DFT-PBEsol predicts that the (001) face of MgV$_{2}$O$_{6}$ [No. 15] (t$_{film}$ = 8.1 Å) has an electron affinity of 5.43 eV. DFT-PBEsol gives the (100) face of MgCd$_{2}$S$_{3}$ [No. 36] (t$_{film}$ = 18.4 Å) an electron affinity of 4.31 eV. HSEsol gives a two-dimensional structure of HfSnPtSe$_{6}$ an electron affinity of 4.74 eV. DFT-r2SCAN predicts that the (11$\bar{2}$0) face of K$_{4}$BeP$_{2}$ [No. 166] (t$_{film}$ = 13.8 Å) has an electron affinity of 1.87 eV.